Computed values

Calculations on intermetallic V2Pd5Au (I4/mmm) with HSEsol (remark: not the ground state; doubtful: it includes the strain energy of another functional's geometry) yield a mixing energy relative to VPd3 and VAu3 in the Pm-3m structure of -52.91 meV per atom.